First-principles data

crystal & symmetry & system & theory & remark & result \\
\hline
triclinic LuWN₂ & P-1 & temperature: 300, grain: 20 & r2SCAN+rVV10 & - & maximum directional lattice thermal conductivity at 300 K from the Boltzmann transport equation with r2SCAN 18.09 W/(m·K); lattice contribution to the thermal conductivity at 300 K (directional average, single isotope per element, r2SCAN + BTE) 16.11 W/(m·K); four-phonon scattering fraction for heat-carrying modes at 300 K from the Boltzmann transport equation with r2SCAN 4.3 %; phonon mean free path at 50% cumulative lattice thermal conductivity at 300 K (BTE, r2SCAN) 56.8 nm; lattice thermal conductivity κa at 300 K from r2SCAN BTE calculations 17.97 W/(m·K); lattice thermal conductivity along the b axis at 300 K (BTE, r2SCAN) 16.48 W/(m·K) \\
tetragonal Fe₃Co₄Ga & P4/mmm & - & r2SCAN meta-GGA & - & total magnetic moment per atom 1.87 μB per atom \\
cubic Al₃Si & Pm-3m & - & r2SCAN+rVV10, at 300 K with vibrations & - & equilibrium volume at 300 K (r2SCAN + phonons) 15.64 A^3/atom \\
orthorhombic MgCrFe₂B₄ & Pmmm & - & DFT (PBEsol) & - & total magnetic moment per atom 0.00 μB per atom \\
cubic Cu₆SnWSe₈ & F-43m & - & r2SCAN meta-GGA & - & volume 22.5 A^3/atom \\
orthorhombic Ti₃AlO & Cmcm & - & r2SCAN meta-GGA & - & 300 K resistivity of 8-nm-wide square nanowires from r2SCAN, corrected for spin-orbit interaction where applicable 33.5 micro-ohm cm; τ_Drude (300 K, r2SCAN, SOC-corrected where applicable) 10.9 fs; phonon contribution to the resistivity at 77 K from Ziman's formula with the r2SCAN functional and any spin-orbit coupling (SOC) correction 4.82 micro-ohm cm; ħω_p (r2SCAN, incl. any SOC correction) 3.02 eV; relative temperature coefficient of the electron-phonon resistivity, d(ln ρ)/dT, at 300 K 0.401 % per K; resistivity anisotropy ρ_max/ρ_min (r2SCAN, with any spin-orbit correction) 3.87 \\
monoclinic LaCoN₃ & P2₁/c & temperature: 300 & HSE06 hybrid DFT & without scattering by spins & highest principal lattice thermal conductivity at 300 K from the Peierls–Boltzmann equation with the HSE06 hybrid functional 4.14 W/(m·K); κL,avg (300 K, isotopically pure, BTE, HSE06) 2.83 W/(m·K); κ_lat (a axis, 300 K, HSE06 BTE) 4.13 W/(m·K); κ_lat along the b axis at 300 K from the phonon Boltzmann equation in HSE06 2.18 W/(m·K); κL,c (300 K, BTE, HSE06) 2.22 W/(m·K) \\
orthorhombic BiSbSe₃ & Pnma & (3 0 1) surface plane & r2SCAN+rVV10 & - & specific surface energy 0.31 J/m² \\
Zr6AlC4 & Cmcm & - & r2SCAN meta-GGA & - & percentage of the positive CTE contribution offset by negative-Grüneisen modes at 300 K (r2SCAN) 0.00 %; mean linear thermal expansion coefficient at 300 K within the full quasi-harmonic approximation (r2SCAN) 6.1 ×10⁻⁶ K⁻¹; mean linear CTE mismatch with 21 × 10⁻⁶/K at 300 K (r2SCAN) 15.0 ×10⁻⁶ K⁻¹ \\
rhombohedral CaIn₂N₂ & R-3m & - & AMSET without the carriers' screening of phonons (r2SCAN's bands fitted to HSE06's, with spin-orbit coupling) & - & POP share of the total hole scattering rate at 300 K (pure crystal) 78 %; AMSET peak σS² along the most favorable axis divided by σS² along the least favorable axis at equal p-type doping and 300 K 12.6; doping-optimised p-type AMSET power factor along the most favourable axis at 300 K 38.9 μW/(cm K²); hole conductivity σp from AMSET (10¹⁹ holes/cm³, 300 K) 134 S/cm; AMSET carrier mobility at a p-type doping level of 10¹⁹ cm⁻³ and T = 300 K 84 cm² V⁻¹ s⁻¹ \\
B3 beryllium telluride & - & temperature: 300 & Boltzmann equation in the hybrid HSE06 & - & direction-averaged lattice thermal conductivity κ_lat at 300 K from the HSE06 phonon BTE 87.22 W/(m·K); LTC in the most thermally resistive direction at 300 K from the phonon Boltzmann equation at the HSE06 level 87.22 W/(m·K); κL anisotropy (max/min) at 300 K from the HSE06 phonon BTE 1.00; mean relative phonon linewidth at 300 K (BTE, HSE06) 0.18 %; coherence fraction κC/κL at 300 K (HSE06, BTE) 0.24 % \\
rhombohedral Mn₃FeS₆ & R-3 & - & r2SCAN+rVV10 & - & phonon mean free path at 50% cumulative lattice thermal conductivity at 300 K (BTE, r2SCAN) 19.4 nm; four-phonon scattering fraction for heat-carrying modes at 300 K from the Boltzmann transport equation with r2SCAN 4.8 % \\
BaLaFeO4 & I4mm & (100) surface & r2SCAN meta-GGA & - & ionization energy 3.79 eV \\
rhombohedral K₄ZnF₆ & R-3c & - & HSE06 hybrid DFT & - & theoretical energy gap 7.30 eV \\
tetragonal Th₄Co₃Sb₈ & P-4m2 & - & r2SCAN+rVV10 & - & formation energy from the elements -0.73 eV atom⁻¹ \\
orthorhombic Nb₂Cr₂C₃ & Cmcm & - & r2SCAN meta-GGA & - & maximum atomic magnetic moment μ_max 1.64 μ_B; μ_0M_s 0.00 T; magnitude of the spin polarisation of the Fermi-level density of states 0.00 %; energetic preference for ferromagnetism over the lowest-lying alternative ordering -103 meV per magnetic atom \\
Mg2SnSiP4 & I-4 & - & r2SCAN+rVV10 & - & volume 22.7 A^3/atom \\
cubic Ca₃TlN & Pm-3m & - & the Boltzmann equation for a metal (r2SCAN, scaled by Ziman's formula, with PBEsol's spin-orbit correction) & - & phonon contribution to the resistivity at 77 K from Ziman's formula with the r2SCAN functional and any spin-orbit coupling (SOC) correction 9.04 micro-ohm cm \\
HBr phase III & Cmc21 & - & optB86b-vdW & - & total magnetic moment per atom 0.00 μB per atom \\
monoclinic N2O4 & P21/c & (011) surface & r2SCAN+rVV10 & - & specific surface energy 0.14 J/m² \\
monoclinic Li₃CrV₂O₆ & C2/m & - & r2SCAN+U & - & total magnetic moment per atom 0.00 μB per atom \\
rhombohedral BiAl(BO₃)₂ & R-3 & - & HSEsol & - & theoretical energy gap 5.57 eV \\
orthorhombic NbNiSi₂ & Pnma & - & r2SCAN meta-GGA & - & volume 14.3 A^3/atom \\
tetragonal KTbTe₄ & P4/nbm & (0 0 1) surface plane & r2SCAN meta-GGA & - & specific surface energy 0.28 J/m² \\